In3S4 [P-1] was studied in HSE06, where its density of states within about 0.4 eV of the Fermi level equals 0.150 states/eV per atom.
A (100)-oriented surface of BaCoTe2O8 [C2/m] (4.2 Å film) was studied in r²SCAN, where its mean distance to the nearest neighbour equals 1.909 Å, its distance between the film's outermost nuclei equals 3.299 Å and its shortest distance between two atoms equals 1.650 Å.
Sn substituting for Al (11-fold site) in delta-Al3Ni2 [P-3m1] (1 in 18) was studied in rev-vdW-DF2 (remark: doubtful: it includes the strain energy of another functional's geometry), where its substitution energy equals 1.12 eV.
A neutral Y vacancy (VY) in La3Y3ScSe8 [R-3m] (30-atom cell, from the pure elements) was studied in HSE06 (remark: doubtful: it includes the strain energy of another functional's geometry), where its defect formation energy equals 1.75 eV.
A neutral La vacancy (VLa) (6-fold site) in La2CN3Cl [Cmmm] (28-atom cell) was studied in PBEsol, where its net spin moment of the cell equals 1 μB and its largest spin moment on one atom equals 0.162 μB.
Within PBEsol, Cd substituting for Ga (site 1 of 3) in FeGa [R-3m] (1 in 13) is found to have a substitution energy of 2.38 eV.
A Fe-on-Ti substitution (FeTi) (8-fold site) in Ti5Ge3 [P63/mcm] (1 in 20) was studied in HSE06, where its substitution energy equals 1.12 eV.
A (100)-oriented surface of TiPtSi2 [Pmn21] (10.0 Å film) was studied in WC, where its work function equals 4.41 eV.
Within PBEsol, RuBiO4 [P21/c] is found to have a volume of 12.3 Å³ per atom.
The (10-10) surface of MnFeSi [P-62m] (5.5 Å film) was studied in PBEsol+DMFT, where its largest lasting moment of a d shell in the paramagnet equals 3.345 μB and its largest instantaneous moment of a d shell equals 3.527 μB.
A Ge-on-C substitution (GeC) in disilicon carbide (Si2C) [I41/amd] (1 in 10) was studied in HSE06, where its substitution energy equals 0.52 eV.
Within PBEsol+DMFT, a S-on-P substitution (SP) in BaMnFeP2 [I-4m2] (1 in 10) is found to have a largest lasting moment of a d shell in the paramagnet of 0.896 μB and a largest instantaneous moment of a d shell of 2.120 μB.